{"compound": "Cu at the (20-21)[1-210] symmetric tilt grain boundary in hcp Ru", "system": "taking the place of ruthenium atoms, 4.18 solute atoms per square nanometre", "method": "DFT (r2SCAN)", "min. Cu-Ru interatomic distance, d_min [Å]": 2.66, "closest Cu-Cu approach [Å]": 2.70, "Bader charge on the copper solute [e]": 0.08, "solute-induced expansion normal to the boundary (relative to the clean boundary) [Å]": -0.01}
{"compound": "V_C near the interface of SiO2 on the polar faces of 4H-SiC", "system": "0.6 Å into the 4H-SiC from interface 2, the C face, (000-1), of 4H-SiC against SiO2, at a site bonded to 4 Si, Fermi level at the VBM of 4H-SiC, against graphite", "method": "hybrid DFT (HSE06)", "remark": "one site in one model; not checked against measurements", "defect formation energy E_f for q = 0 [eV]": 4.43, "defect formation energy E_f for q = -1 [eV]": 7.38, "defect formation energy E_f for q = -2 [eV]": 10.56}
{"compound": "bare Cu(111)", "system": "ordered monolayer of the phosphonic acid C4H11O3P (R-PO(OH)2 → RPO3H* + ½ H2, R = butyl)", "method": "BEEF-vdW on rev-vdW-DF2 geometries", "remark": "this kind of calculation missed its lab check", "optimal packing density among 3.64, 4.55 and 5.21 (lowest energy per molecule) [molecules/nm²]": 4.55}
{"compound": "F on O's site in amorphous In-Ga oxide (In:Ga = 1:5)", "system": "at an O site originally bonded to Ga at 1.83 Å, Ga at 1.85 Å, In at 2.13 Å, Fermi level at the conduction band minimum, against ½F2 and ½O2", "method": "HSE06 (relaxed in HSE06)", "remark": "a learned potential made the glass; not checked against measurements; one site in one model", "E^f (q = +1) [eV]": 0.39}
{"compound": "polar orthorhombic (Pca21) ZrO2 with Gd on 6.25% of the cation sites and compensating vacancies on 1.56% of the O sites", "system": "(001) film at -1% biaxial strain, one quasi-random Zr30Gd2O63 cell, uniform polarization reversal with the polar and spacer layers swapping roles", "method": "r²SCAN+rVV10", "remark": "4f levels left out", "volume per cation at the transition state [Å3]": 33.89, "computed electronic band gap (at the transition state) [eV]": 4.31}
{"compound": "the gas-phase dissociation TeMe2 → TeMe + CH3", "method": "PBE0-D3(BJ)//ωB97X-D3(BJ)", "remark": "not checked against measurements", "bond dissociation energy at 0 K [eV]": 2.19}
{"compound": "monoclinic indium gallium zinc oxide InGaZnO₄", "space_group": "P2/m", "system": "substitutional technetium impurity at the gallium site, Ga and Zn ordered in rows, charge +3, spin 1/2, about Cs symmetry, nucleus: O with 1 Tc at 1.84 Å and 3 In at 2.34 to 2.38 Å, 1.84 Å from the atom with the most spin", "method": "hybrid DFT (HSE06)", "smallest-magnitude principal value of the ¹⁷O hyperfine tensor [MHz]": 8.32, "intermediate-magnitude principal value of the ¹⁷O hyperfine tensor [MHz]": 14.9, "¹⁷O HFC principal value A_ii (greatest in magnitude) [MHz]": -36.1, "core-polarization contribution to the ¹⁷O isotropic hyperfine coupling constant [MHz]": 9.46}
{"compound": "a-SiO2 with a surface OH coverage of 4.1 per nm²", "system": "reaction O-H* + HfCpCl3 → O-Hf(C5H5)Cl2* + HCl (HfCpCl3 = trichloro(cyclopentadienyl)hafnium) at a full inhibitor layer of bis(dimethylamino)dimethylsilane (bound by SiMe2(NMe2)2 + H* → SiC4H12N* + C2H7N; 2.1 per nm²), cell footprint 1.45 nm²", "method": "r²SCAN+rVV10", "remark": "one patch of a glass that a learned potential made; the slab has a lower form", "length of the reacting H–Cl bond in the transition-state structure [Å]": 1.46, "length of the reacting Hf–O bond in the transition-state structure [Å]": 2.09, "TS O–H distance (reacting, shortest of 3) [Å]": 1.01, "transition-state O···H separation, maximum of 3 reacting pairs [Å]": 1.55, "length of the reacting Hf–Cl bond in the transition-state structure [Å]": 2.74}
{"compound": "non-polar orthorhombic (Pbcn) Hf0.5Zr0.5O2 with Sc on 12.5% of the cation sites and Nb on 12.5% of the cation sites", "system": "stress-free, one quasi-random Hf12Zr12Sc4Nb4O64 cell", "method": "r²SCAN+rVV10", "average Bader charge per Sc atom [e]": 2.14, "average Bader charge per Hf atom [e]": 2.73, "average Bader charge per Zr atom [e]": 2.70, "average Bader charge per Nb atom [e]": 2.90, "average Bader charge per O atom [e]": -1.33}
{"compound": "otherwise H-covered Ge(001) with a (2×1) reconstruction", "system": "reaction SbH3(g) → SbH2* + H* (dissociative adsorption) at the two atoms of one dimer (bare Ge and bare Ge), cell cross-section 2.56 nm² parallel to the surface", "method": "HSE06-D3(BJ)//r²SCAN+rVV10 with a ωB97M-V cluster correction", "remark": "not checked against measurements", "precursor-state adsorption energy before reaction (negative = bound) [eV]": -0.86, "overall reaction energy, from the separated reactants to the product [eV]": -2.23}
{"compound": "amorphous In-Ga-O with In:Ga = 1:2", "system": "O atom (bonded to 2 In and 2 Ga; 3.03 Å from the defect) at an O vacancy (charge 0; the missing O was bonded to 2 In and 2 Ga; nearest metals Ga at 1.8 Å, In at 1.8 Å, Ga at 2.2 Å, In at 2.8 Å and Ga at 3.5 Å)", "method": "DFT (r2SCAN)", "remark": "such values missed their lab check; a learned potential made the glass; includes a lasting rearrangement of the glass", "¹⁷O QCC (C_Q) [MHz]": -3.42, "electric field gradient asymmetry parameter": 0.43}
{"compound": "zinc-blende AlAs", "space_group": "F-43m, no. 216", "system": "B_As, net charge -2 per defect, number density 1 x 10^20/cm^3, scattering by free charge carriers excluded", "method": "PBEsol (partly with r²SCAN force constants) + T-matrix and Boltzmann transport", "remark": "the same calculation in r2SCAN missed its lab check on dopants that give free carriers", "average inverse relaxation time for phonon-defect scattering at 0.5 THz (mass term only) [ns⁻¹]": 0.014, "average inverse relaxation time for phonon-defect scattering at 1 THz (mass term only) [ns⁻¹]": 0.23, "average inverse relaxation time for phonon-defect scattering at 1.5 THz (mass term only) [ns⁻¹]": 1.2, "average inverse relaxation time for phonon-defect scattering at 2 THz (mass term only) [ns⁻¹]": 4.7, "average inverse relaxation time for phonon-defect scattering at 3 THz (mass term only) [ns⁻¹]": 38, "average inverse relaxation time for phonon-defect scattering at 4 THz (mass term only) [ns⁻¹]": 85}
{"compound": "beryllium-doped cubic rocksalt Al0.75Sc0.25N (6.25% of cation sites) with a compensating nitrogen deficiency of 2.08% of the N sites", "system": "relaxed lattice parameters and positions (zero stress), one Al33Sc12Be3N47 SQS, no configurational averaging", "method": "DFT (r2SCAN)", "remark": "the same calculation in r2SCAN+rVV10 missed its lab check", "relative energy with respect to the wurtzite phase [meV per formula unit]": 200.4}
{"compound": "alpha-Al2O3", "system": "Re_Al, atoms exchanged with reservoirs of the pure elements", "method": "hybrid DFT (HSE06)", "remark": "a hybrid suits this metal reservoir poorly; not checked against measurements", "formation energy (charge 0, Fermi level at VBM) [eV]": 7.67, "formation energy (charge -1, Fermi level at VBM) [eV]": 13.72, "formation energy (charge -2, Fermi level at VBM) [eV]": 20.84}
{"compound": "bare Rh(111) surface", "system": "Cl atom (bonded to Al) of intact adsorbed AlCl3, at a coverage of 1.01/nm²", "method": "r²SCAN on r²SCAN+rVV10 geometries", "remark": "at best metastable, as a reacted form is lower", "Bader atomic charge q(Cl) in the electronic ground state [e]": -0.79, "atoms-in-molecules (AIM) charge on Cl with the core vacancy present and its charge counted [e]": -0.03, "gain in QTAIM electron population of the adsorbate due to the core hole (exaggerates the charge transfer)": 0.48}
{"compound": "hydroxylated monoclinic HfO2(001) with a bridging OH coverage of 7.6 per nm², in which 7.6 OH per nm² have been replaced by F", "system": "reaction OH(surface) + 1/2 F2(g) → F(surface) + 1/2 O2(g) + 1/2 H2(g), simulation cell with a 1.05 nm² cross-section parallel to the surface", "method": "r²SCAN+rVV10", "remark": "not checked against measurements", "average reaction energy from zero to this coverage [eV]": -0.70}